Q: What does r2SCAN+U give for HT-CoLiO₂ (at 300 K)?
A: The phonon frequency below which 50% of the heat is carried is 198 cm^-1 and the phonon frequency below which 90% of the heat is carried is 325 cm^-1.